DFT results

[r²SCAN+U shifted to the HSE06 gap] FeV(PO₄)₂(OH)₂ in P-1, No. 2: onset of direct absorption at 1 per μm = 2.88 eV, calculated onset above band gap = 0.12 eV, onset of direct absorption at 10 per μm = 3.01 eV, direct absorption at 589 nm = 0.00 per μm, efficiency of an ideal solar cell 0.5 μm thick by direct absorption = 5.9 %
[DFT (r2SCAN)] LaAg₂Al in Pnma, No. 62: field gradient Vzz (Al) = -0.92 ×10²¹ V/m², field gradient's asymmetry (Al) = 0.75, quadrupole coupling size (Al) = 3.27 MHz, highest NQR line (Al) = 0.900 MHz
[DFT (r2SCAN)] Rb3YPu2O9 in P3m1: net spin moment (with spin-orbit coupling) = 1.87 μB per formula unit
[DFT (r2SCAN)] L12 LaPb₃: permittivity at 633 nm (ε1) = -17, permittivity at 633 nm (ε2) = 22
[DFT (r2SCAN)] Pd₃CuAl₂ in P4/mmm, No. 123: absorption of a small sphere in water (400 to 700 nm) = 30 μm²/μm³, absorption of a small sphere in water (700 to 1350 nm) = 4.4 μm²/μm³
[r²SCAN+rVV10 shifted to the HSE06 gap] C₁₂H₁₂N₂O₂S₂ in P-1, No. 2: refractive index at long wavelengths = 1.85, electronic permittivity = 3.41, refractive index at 589 nm = 1.91, birefringence at long wavelengths = 0.476, birefringence at 589 nm = 0.561, Abbe number = 18
[r²SCAN+U] Na2CoSi4O10 in P-1: field gradient Vzz (Co) = -7.21 ×10²¹ V/m², field gradient's asymmetry (Co) = 0.93, quadrupole coupling size (Co) = 73.2 MHz, highest NQR line (Co) = 14.2 MHz
[r²SCAN+U+rVV10] Ag3CuCl8 in C2/m: volume = 23.3 Å³/atom